[DFT-r2SCAN] Zr2CuAl (space group P4/mmm): 450 nm reflectance = 49 %, 550 nm reflectance = 52 %, 633 nm reflectance = 60 %, 650 nm reflectance = 61 %
[r2SCAN+rVV10] rhombohedral CaLa3Y3Se8 (space group R-3m, no. 166): 450 nm reflectance = 12 %, 550 nm reflectance = 10 %, 633 nm reflectance = 11 %, 650 nm reflectance = 11 %